## methyl-terminated amorphous SiO₂ with residual OH (2.8 Si-CH₃ and 1.4 OH per nm²), a model of SiOCH, reaction O-H* + Ru(tmm)(CO)3 → O-Ru(CO)3(tmm·H)* (Ru(tmm)(CO)3 = tricarbonyl(trimethylenemethane)ruthenium) at a full inhibitor layer of methanesulfonic acid (bound by MeSO3H + OH* → CH3SO3* + H2O; 0.7 per nm²), 1.45 nm² cell, gas at 10 Pa
transition-state theory on ωB97M-V//r2SCAN+rVV10 results
remark: not checked against measurements; one patch of a glass that a learned potential made; the slab may have a lower form; with estimated vibrations
lg(k/s⁻¹) for the reaction starting from the adsorbed state, 250 °C: -12.0

## a-Si₃N₄ with 4.3 NH₂/nm² and 4.3 NH/nm², reaction [C5H7O2]* + Ti(NMe2)4 → NMe2* + [C5H7O2]Ti(NMe2)3 (Ti(NMe2)4 = tetrakis(dimethylamido)titanium) at a full inhibitor layer of acetylacetone (enol) (bound by Hacac + NH2* → C5H7O2* + NH3; 3.4 per nm²), less one molecule per cell,, 1.16 nm² cell, gas at 10 Pa
transition-state theory on ωB97M-V//r2SCAN+rVV10 results
remark: not checked against measurements; from a constrained structure, not a true saddle; its edge-sharing tetrahedra may be unusually reactive; one patch of a glass that a learned potential made; the slab has a lower form; with estimated vibrations
lg(k/s⁻¹) for the reaction starting from the adsorbed state, 250 °C: -24.2